{"formula": "aqueous oxidation of the Si-C bond of Si(OH)3-CH3 (a cluster model of a low-k organosilicate) by peracetic acid", "case": "stepwise oxidative pathway, 1 M etchant, 3 added explicit waters", "xc": "PBE0-D3(BJ)/SMD//B3LYP-D4", "remark": "this method missed its lab check", "Gibbs free energy of association of the separated reactants into the reactant complex at 25 °C [kJ mol⁻¹]": 12.0, "Gibbs free energy of the first transition state (Si-O bond formation) relative to the separated reactants at 25 °C [kJ mol⁻¹]": 96.7, "ΔG(INT) vs. separated reactants (adduct, 25 °C) [kJ mol⁻¹]": 87.2, "Gibbs energy of the second transition state relative to the separated reactants (C-O forms, Si-C breaks, O-O breaks and H transfer, 25 °C) [kJ/mol]": 136.6, "free energy of the product complex with respect to the isolated reactants at 25 °C [kJ mol⁻¹]": -319.5}
{"formula": "one In atom in Mo(100) (substitutional site, top surface layer)", "xc": "BEEF-vdW on rescaled rev-vdW-DF2 geometries", "remark": "the same calculation in rev-vdW-DF2 missed its lab check on pure metals", "ΔE_sub (In from InH3(g) − 3/2 H2(g), Mo to Mo(s)) [eV]": -3.57, "segregation energy ΔE_seg referenced to a like site 4.6 Å beneath the surface (negative values favour this site) [eV]": -3.00}
{"formula": "a-SiO2 surface, OH coverage 4.1 nm⁻²", "case": "etch step (*O)3SiF + HF(g) → (*O)2SiF2 + *OH (HF breaking the Si-O back bond, with a neighbouring group of the surface as the proton's relay), Si site with initial d(Si–F) = 1.59 Å and d(Si–O) = 1.60, 1.63, 1.63 Å, 1.45 nm² supercell", "xc": "transition-state theory on RPBE//r2SCAN+rVV10", "remark": "r2SCAN+rVV10 missed its lab check on barriers; one patch of a glass that a learned potential made; one site of one small amorphous model; the reference surface relaxed to a lower form; the surface is metastable, as it has a lower form", "log10 r (r in s⁻¹ per free site) from the gas phase at 1 Torr, 25 °C": -26.1, "log10 r (r in s⁻¹ per free site) from the gas phase at 1 Torr, 250 °C": -14.2, "log10 r (r in s⁻¹ per free site) from the gas phase at 1 Torr, 600 °C": -7.8, "log10 k (k in s⁻¹) at 25 °C, starting from the adsorbed state": -19.7, "log10 k (k in s⁻¹) at 250 °C, starting from the adsorbed state": -6.0}
{"formula": "Ti adatom on free-standing O-doped 1H-TaS2 monolayer (one upper-face S replaced by O)", "case": "adsorption minimum, atom coming from beneath the sheet", "xc": "rev-vdW-DF2", "Bader charge of Ti [e]": 1.33, "local magnetic moment on the Ti atom from Hirshfeld partitioning [μ_B]": 0.00, "total magnetic moment [μ_B]": 0, "shortest titanium–sulfur distance [Å]": 2.23, "shortest titanium–tantalum distance [Å]": 2.96}
{"formula": "Si4O5N2 on Si(001)", "case": "Si dangling bond (backed by three Si, a model of the Pb1 centre) near the interface, 1.0 Å into the Si from interface 2, total charge 0, reaction: Si-H + H′2 → Si-H′ + HH′", "xc": "hybrid DFT (HSE06)", "remark": "one path at one site in one model; this method missed its lab check", "forward reaction barrier [eV]": 3.29, "activation energy of the reverse reaction [eV]": 3.29, "energy change of the reaction (products minus reactants) [eV]": 0.00}
{"formula": "wurtzite AlN with Zn on 12.5% of the cation sites and compensating vacancies on 4.17% of the N sites", "case": "stress-free, one quasi-random Al42Zn6N46 cell", "xc": "DFT (LDA)", "remark": "the same calculation in r2SCAN+rVV10 missed its lab check", "ε∞ (E ⊥ c)": 4.77, "optical dielectric constant along the c-axis": 5.08}
{"formula": "gas-phase reaction SiF(CH3)3 → SiF(CH2)(CH3) + CH4", "xc": "RPBE//PBE0-D3(BJ)", "remark": "not checked against measurements", "reaction enthalpy Δ_rH at T = 298 K [kJ mol⁻¹]": 201.5}
{"formula": "1T-Se2Ti", "case": "crystal structure from r2SCAN", "xc": "LAK + Boltzmann transport with a constant mean free path", "remark": "the same calculation in r2SCAN missed its lab check; without dispersion, so weakly bound layers or chains may lie too far apart; it has a gap, or nearly one, in some functional, so may be no metal; the lattice has imaginary phonons at 295 K in one or more functionals; the mean Hall coefficient's sign depends on the scattering that is assumed; so anisotropic that a polycrystal's value can lie far from the mean", "normal Hall coefficient at 295 K (low field along a, negative for n-type conduction) [×10⁻¹⁰ m³/C]": -195, "low-field ordinary Hall coeff. (295 K, B ∥ c, n-type negative) [×10⁻¹⁰ m³/C]": 117, "directionally averaged low-field Hall coefficient R_0 at T = 295 K [×10⁻¹⁰ m³/C]": -91.1}